Simulation summary

Formula & System & Method & Remark & Result \\
\hline
gas-phase reaction SnMe3(SiH3) → SnMe3 + SiH3 & - & a collision-limit estimate on ωB97M(2)//PBE0-D3(BJ) & not checked against measurements & log10 of an upper bound on the high-pressure rate constant in s⁻¹ at 200 °C -13.0; log10 of an upper bound on the high-pressure rate constant in s⁻¹ at 300 °C -7.5; log10 of an upper bound on the high-pressure rate constant in s⁻¹ at 400 °C -3.7 \\
gas-phase ion-pair formation e⁻ + Ge(OH)(OiPr) → Ge(OH)⁻ + OiPr⁺ (rearranged) + e⁻ & - & r²SCAN-D4//ωB97X-D3(BJ) & not checked against measurements & thermochemical onset at 0 K 8.85 eV \\
model native oxide of W: a-WO$_{3}$, 4.1 OH nm⁻² & reaction O-H* + MoCl5 → O-MoCl4* + HCl at a full inhibitor layer of butylphosphonic acid (bound by BuPO3H2 + OH* → PC4H10O3* + H2O; 1.4 per nm²), 1.46 nm² cell & HSE06-D3(BJ)//r²SCAN+rVV10 & not checked against measurements; from a constrained structure, not a true saddle; one patch of a glass that a learned potential made; the products lie above the transition state & ΔE$_{TS}$ (vs. separated reactants) 0.13 eV; E$_{TS}$(inhibited) − E$_{TS}$(uninhibited), each at its best site 0.38 eV \\
gas-phase reaction RuCp(allyl)(CO) + NH3 → Ru(allyl)(NH2)(CO) + CpH & - & ωB97M-V//PBE0-D3(BJ) & not checked against measurements & ΔrH(298 K) 230.0 kJ mol⁻¹; ΔG$_{rxn}$ at 298 K and 1 bar 218 kJ mol⁻¹; ΔG$_{rxn}$ at 500 K and 1 bar 209 kJ mol⁻¹; ΔG$_{rxn}$ at 700 K and 1 bar 200 kJ mol⁻¹ \\
amorphous In-Zn oxide (In:Zn = 1:1) & Zn atom (neighbours O at 1.97, 1.99, 2.17 and 2.24 Å; H at 1.68 Å; nearest metal Zn at 2.83 Å; 1.68 Å from the defect) at interstitial H (charge -1; as H on metal; nearest metals Zn at 1.7 Å, In at 1.8 Å, Zn at 2.7 Å, Zn at 2.8 Å and Zn at 2.8 Å) & LAK on r²SCAN geometries & such values missed their lab check; a learned potential made the glass; usually not the lowest form at this charge & ⁶⁷Zn quadrupole coupling constant (C_Q) -21.2 MHz; η (EFG) 0.77 \\
reaction Rh(acac)3(g) + 12 O2(g) → Rh(s) + 15 CO2(g) + 21/2 H2(g) & acac: acetylacetonate & optB88-vdW//rev-vdW-DF2 & this method missed its lab check, putting depositions too far uphill & ΔE$_{elec}$ of reaction -45.29 eV; free energy of reaction, ΔG$_{r}$, at 200 °C and a partial pressure of 1 bar for each gas -54.31 eV; free energy of reaction, ΔG$_{r}$, at 300 °C and a partial pressure of 1 bar for each gas -55.82 eV; free energy of reaction, ΔG$_{r}$, at 400 °C and a partial pressure of 1 bar for each gas -57.35 eV \\
CCHCHCHCC(ads) → CHCHCHC(ads) + C2(ads) on RuAl(100) with Al termination & - & RPBE//rev-vdW-DF2 & not checked against measurements & reaction energy E$_{rxn}$, non-interacting separate adsorbates 0.39 eV \\
prereaction complex for the insertion MoOCl$_{4}$(g) + SiCl$_{2}$(g) → MoO(SiCl$_{3}$)Cl$_{3}$(g) & singlet & ωB97X-D3(BJ) & - & entropy relative to the separated reactants at 298 K and 1 bar -162.2 J/(mol K); d(Mo–Cl) of the additional bond between the reactants 2.75 Å; MBO of the extra Mo–Cl bond between the two reactants 0.43; Hirshfeld group charge Q of the atoms originating from the first reactant 0.13 e \\
8-cation-layer CeO$_{2}$(110) slab (fluorite, Fm-3m) in vacuum & with 1 × (O replaced by 2 F) on each face per 42 Å² cell & r²SCAN+rVV10 & not checked against measurements & tensile (+) or compressive (−) surface stress along the cell's 5.43 Å axis -0.50 N/m; tension-positive surface stress at right angles to the cell's 5.43 Å side 1.86 N/m; shear surface stress abs(f$_{12}$) (axis 1 along the 5.43 Å lattice vector) 0.00 N/m \\
amorphous oxide with a metal composition of In:Ga:Zn = 1:2:1 & In atom (with a share of the trapped electrons; neighbours O at 2.11, 2.19, 2.34 and 2.43 Å; H at 2.22 Å; nearest metal Ga at 2.60 Å; 2.13 Å from the defect) at an O vacancy holding one H (charge -1; as H on metal; the missing O was bonded to 1 In, 1 Ga and 1 Zn; nearest metals Ga at 1.7 Å, In at 2.1 Å, Zn at 2.5 Å, Ga at 2.9 Å and Ga at 3.1 Å) & LAK ΔSCF on r²SCAN geometries & not checked against measurements; a learned potential made the glass; it may ionize in a larger cell; metals trap two of the electrons, and in HSE06 such forms are almost never as stable as charge +1; without the cell's charged background, about 0.2 eV higher per unit of positive charge & In 3d XPS binding energy shift vs. the mean over In atoms in the defect-free film -0.62 eV \\
(101) surface of α-cristobalite SiO$_{2}$ with 4.9 Q³ silanols/nm² & band of the Si-O stretch of O bonded to Hf and Si (mixed with the Hf-O stretch of O bonded to Hf and Si; one mode per cell) at the reacting site before the step O-HfCl3* + H2O → O-HfCl2(OH)* + HCl (earlier: HfCl4 binds at O-H and loses Cl as HCl), 1.6 nm² cell & rev-vdW-DF2 & not checked against measurements & IR band intensity per simulation cell (electric field along the surface normal) 320 km/mol \\
TiN(111), with a full layer of O in the places of the next N, and H on one O in three & Br atom (no bond to the surface; accepting 2 H bonds from O) of reacted HBr (split into Br (with no bond to the surface) and H (on O)), coverage 1.08 per nm² & r²SCAN+rVV10 & an idealized termination; other products may be lower & d$_{min}$(H···A) for H-bonds accepted from O 1.89 Å; vertical distance above the highest heavy atom of the adsorbate-free surface 2.6 Å \\